Simulation summary

hexagonal Pt3Yb5 in P6_3/mcm | DFT-r2SCAN | lightness (L*): 81 | CIE 1976 a* coordinate: -3 | CIELAB b*: 2 | C*ab: 4
tetragonal ZnRh2Cr in P4/mmm | DFT-r2SCAN | lightness (L*): 83 | CIE 1976 a* coordinate: -1 | CIELAB b*: 5 | C*ab: 5
hcp Re in P63/mmc | DFT-r2SCAN | lightness (L*): 79 | CIE 1976 a* coordinate: 1 | CIELAB b*: -3 | C*ab: 3
orthorhombic Bi2SnPd8 in Immm | DFT-r2SCAN | lightness (L*): 82 | CIE 1976 a* coordinate: 1 | CIELAB b*: 5 | C*ab: 5
monoclinic Ca3Ge2N2 in P2_1/m | DFT-r2SCAN | lightness (L*): 62 | CIE 1976 a* coordinate: -7 | CIELAB b*: -2 | C*ab: 7
tetragonal ordered AcMg0.75Cd0.25 in P4/mmm | DFT-r2SCAN | lightness (L*): 83 | CIE 1976 a* coordinate: 0.00 | CIELAB b*: 0.00 | C*ab: 1
hexagonal BiPdSr in P6_3/mmc | r²SCAN+rVV10 | lightness (L*): 71 | CIE 1976 a* coordinate: -1 | CIELAB b*: -4 | C*ab: 4
monoclinic Y4SbPTe2 in P2/m | r²SCAN+rVV10 | lightness (L*): 60 | CIE 1976 a* coordinate: -2 | CIELAB b*: -3 | C*ab: 4
monoclinic In3Rh2MgCa2 in Cm | DFT-r2SCAN | lightness (L*): 78 | CIE 1976 a* coordinate: 2 | CIELAB b*: 6 | C*ab: 6
tetragonal Au4Mg2Sr in I4/mmm | DFT-r2SCAN | lightness (L*): 85 | CIE 1976 a* coordinate: -3 | CIELAB b*: 2 | C*ab: 3
tetragonal Pd6TiSr in P4/mmm | DFT-r2SCAN | lightness (L*): 80 | CIE 1976 a* coordinate: 4 | CIELAB b*: 4 | C*ab: 5
BaCa3Mg8 in R3m | DFT-r2SCAN | lightness (L*): 89 | CIE 1976 a* coordinate: 0.00 | CIELAB b*: 18 | C*ab: 18